Computed values

Within DFT-r2SCAN, PbCd5S2Se4 [Cm] (+1.5% [010] uniaxial strain) is found to have a strain energy Es of 0.707 meV/atom and a σ_uniaxial (tensile > 0) of 0.575 GPa.

Al5InN6 [P31m] (+3% biaxial strain in the (0001) plane) was studied in PBEsol+D3(BJ), where its strain energy Es equals 23.81 meV/atom and its mean in-plane stress σ∥ (positive = tensile) equals 11.12 GPa.

YSc2N3 [P4/mmm] (+1.5% (100) biaxial strain) was studied in DFT (LDA), where its strain energy Es equals 7.178 meV/atom and its mean in-plane stress σ∥ (positive = tensile) equals 6.563 GPa.

C14 Laves phase TiFe2 ((0001) biaxial strain, ε∥ = -2.4%, ε⊥ = 0) was studied in PET-OMat-S (machine-learned potential), where its strain energy Es equals 11.83 meV/atom and its mean in-plane stress σ∥ (positive = tensile) equals -6.753 GPa.

Within MACE-MPA-0 (machine-learned potential), Ge3Si3N8 [Pm] (-1% [001] uniaxial strain) is found to have a strain energy Es of 0.899 meV/atom and a σ_uniaxial (tensile > 0) of -2.476 GPa.

HfZrO4 [Pc] (+2.25% [001] uniaxial strain) was studied in DFT-PBEsol, where its strain energy Es equals 3.446 meV/atom and its σ_uniaxial (tensile > 0) equals 4.788 GPa.

Within DFT-PBEsol, Na2MoO4 [Fd-3m] (-1% biaxial strain in the (001) plane) is found to have a strain energy Es of 0.954 meV/atom and a mean in-plane stress σ∥ (positive = tensile) of -1.226 GPa.

MgSnSi2O7 [C2] (+3.38% shear strain between [001] and [010]) was studied in rigid-ion Morse (force field), where its strain energy Es equals 3.707 meV/atom and its shear stress equals 3.153 GPa.

In2Ga2AlAs5 [R3m] (applied [11-20]–[1-100] shear of +1.2%) was studied in PET-MAD-S 1.6 (machine-learned potential), where its strain energy Es equals 0.413 meV/atom and its shear stress equals 0.432 GPa.

α2-Ti3Al (uniaxially strained by +1% along [0001], zero transverse strain) was studied in EAM (force field), where its strain energy Es equals 1.165 meV/atom and its σ_uniaxial (tensile > 0) equals 2.133 GPa.

Sc2InAlO6 [R3] (+2% (0001) biaxial strain) was studied in MACE-MPA-0 (machine-learned potential), where its strain energy Es equals 9.906 meV/atom and its mean in-plane stress σ∥ (positive = tensile) equals 6.902 GPa.

Within PBE+D3(BJ), BiSbSe2Te [R3m] (+2% uniaxial strain along [1-100]) is found to have a strain energy Es of 2.105 meV/atom and a σ_uniaxial (tensile > 0) of 1.181 GPa.

Within PET-OMAD-S (machine-learned potential), Hf2WMo3N6 [P3m1] (-0.8% [0001] uniaxial strain) is found to have a strain energy Es of 0.980 meV/atom and a σ_uniaxial (tensile > 0) of -3.900 GPa.

An isolated sheet of W2SSe3 (biaxially strained in plane by +0.5%) was studied in GFN1-xTB (tight binding), where its strain energy Es equals 0.642 meV/atom and its average in-plane stress (tensile positive) equals 0.685 N/m.

YAgGe [P-62m] (-2% [11-20] uniaxial strain) was studied in DFT-PBEsol, where its strain energy Es equals 3.271 meV/atom and its σ_uniaxial (tensile > 0) equals -2.664 GPa.

ScVSi2 [Pmn2_1] (-2% (001) biaxial strain) was studied in DFT-PBE, where its strain energy Es equals 11.22 meV/atom and its mean in-plane stress σ∥ (positive = tensile) equals -5.909 GPa.

Within GFN1-xTB (tight binding), Si4GeSn3 [R3m] (-1.6% biaxial strain in the (0001) plane) is found to have a strain energy Es of 4.104 meV/atom and a mean in-plane stress σ∥ (positive = tensile) of -1.506 GPa.

CsNaF2 [R-3m] (+1% (0001) biaxial strain) was studied in revPBE, where its strain energy Es equals 0.539 meV/atom and its mean in-plane stress σ∥ (positive = tensile) equals 0.390 GPa.

Within DFT-PBE, zinc blende BP [F-43m] (-1.5% (111) biaxial strain) is found to have a strain energy Es of 7.526 meV/atom and a mean in-plane stress σ∥ (positive = tensile) of -7.055 GPa.

Ge3Si [P-3m1] (+2% (11-20) biaxial strain) was studied in DFT-r2SCAN, where its strain energy Es equals 10.16 meV/atom and its mean in-plane stress σ∥ (positive = tensile) equals 3.599 GPa.

Cd4HgSe5 [P3m1] (-1.2% (0001) biaxial strain) was studied in DFT-PBEsol, where its strain energy Es equals 2.375 meV/atom and its mean in-plane stress σ∥ (positive = tensile) equals -1.006 GPa.

Ta2W2CN [P2/m] (uniaxially strained by +1.5% along [100], zero transverse strain) was studied in MACE-MPA-0 (machine-learned potential), where its strain energy Es equals 4.297 meV/atom and its σ_uniaxial (tensile > 0) equals 6.987 GPa.

Within DFT-PBE, SnGeO4 [Cmmm] (-0.8% [100] uniaxial strain) is found to have a strain energy Es of 0.809 meV/atom and a σ_uniaxial (tensile > 0) of -2.554 GPa.

Ga3AlP2As2 [Pm] (+1.6% (001) biaxial strain) was studied in DFT-PBE, where its strain energy Es equals 5.142 meV/atom and its mean in-plane stress σ∥ (positive = tensile) equals 2.370 GPa.